Calculated properties

Formula; Case; Functional; Result
second transition state in the aqueous oxidation of the Si-Ge bond of SiH2(OH)-GeH3 (a cluster model of SiGe) by H2O2 with NH3; "3 further explicit waters, etchant at 1 mol/L, its parts already together, multistep oxidation; at this point: Ge-O forms, Si-Ge breaks, O-O breaks and H transfer"; B3LYP-D4/C-PCM; "Si-Ge distance (bond to the leaving group) 2.551 Å; magnitude of the imaginary frequency 303 cm-1"
second intermediate in Si–Ge bond cleavage of SiH2(GeH3)-GeH3 (SiGe cluster model) by HF in water; "6 further explicit waters, etchant at 1 mol/L, associative path; at this point: with the bond broken and a new group on the center"; B3LYP-D4/C-PCM; "Si-Ge distance (bond to the leaving group) 3.554 Å; Si-F distance (new bond) 1.687 Å; angle between the new bond and the bond to the leaving group 164 degrees"
the first transition state in the aqueous oxidation of the Si-Ge bond of Si(GeH3)2(OH)-GeH3 (a cluster model of SiGe) by H2O2 with F⁻; "3 further explicit waters, etchant at 1 mol/L, its parts already together, multistep oxidation; at this point: Si-O forms and H transfer"; B3LYP-D4/C-PCM; "Si-Ge distance (bond to the leaving group) 2.400 Å; magnitude of the imaginary frequency 123 cm-1; Si-O distance (forming bond) 2.284 Å; angle between the forming bond and the bond to the leaving group 85 degrees"
intermediate in the aqueous cleavage of the Si-Ge bond of SiH2(GeH3)-GeH3 (a cluster model of SiGe) by water; "2 further explicit waters, in pure water, direct path with no adduct; at this point: with the bond broken and a new group on the center"; B3LYP-D4/C-PCM; "Si-Ge distance (bond to the leaving group) 4.145 Å; Si-O distance (new bond) 1.682 Å; angle between the new bond and the bond to the leaving group 47 degrees"